Q: What does GGA-PBEsol give for BaSnZnSb2 in Cc, no. 9?
A: The density of states within about 0.4 eV of the Fermi energy is 0.201 states/eV per atom.

Q: What does LDA give for La2NiGa8 in Cmmm, no. 65?
A: The density of states within about 0.4 eV of the Fermi energy is 0.399 states/eV per atom.

Q: What does GGA-PBEsol give for YbBi2O4Br in P4/mmm?
A: The density of states within about 0.4 eV of the Fermi energy is 0.458 states/eV per atom.

Q: What does optPBE-vdW give for Ga substituting for Co in FeCoHfSi2 in I-4m2 (1 in 5)?
A: The density of states within about 0.4 eV of the Fermi energy is 0.600 states/eV per atom.

Task: estimate the r²SCAN result for a neutral Cu interstitial in Cu2O3 in Cmmm (30-atom cell).
Answer: density of states within about 0.4 eV of the Fermi energy 0.391 states/eV per atom, spin polarization around the Fermi energy -22.88 %, cell spin magnetic moment 8.053 μ_B and largest local magnetic moment (spin contribution) 0.741 μ_B

Task: estimate the LDA result for a neutral Cu-site vacancy in Ag4CuIn in P4/mmm, no. 123 (24-atom cell).
Answer: density of states within about 0.4 eV of the Fermi energy 0.316 states/eV per atom

Q: What does BEEF-vdW give for a neutral V vacancy in NbV2C2 in R-3m (35-atom cell)?
A: The density of states within about 0.4 eV of the Fermi energy is 0.553 states/eV per atom.

Task: estimate the MS-PBEl result for Rb2LiVF6 in Fm-3m, no. 225 (remark: doubtful: the average over energy may be far from the value at the Fermi level itself, and can even change the other way).
Answer: density of states within about 0.4 eV of the Fermi energy 0.418 states/eV per atom

Q: What does HSE give for a neutral Se-on-Mo antisite in MoCu3Se4 in P-43m, no. 215 (32-atom cell)?
A: The density of states within about 0.4 eV of the Fermi energy is 0.521 states/eV per atom.

Task: estimate the LDA result for a neutral Ni-site vacancy in ScRuNiSi2 in I-4m2, no. 119 (25-atom cell).
Answer: density of states within about 0.4 eV of the Fermi energy 0.546 states/eV per atom

Q: What does AM05 give for a Zn dopant on a Co site in NbCoB2 in Pnma, no. 62 (1 in 8)?
A: The density of states within about 0.4 eV of the Fermi energy is 0.521 states/eV per atom.

Task: estimate the rMS-RPBEl result for Sc4TeSe in Cmcm, no. 63.
Answer: density of states within about 0.4 eV of the Fermi energy 0.817 states/eV per atom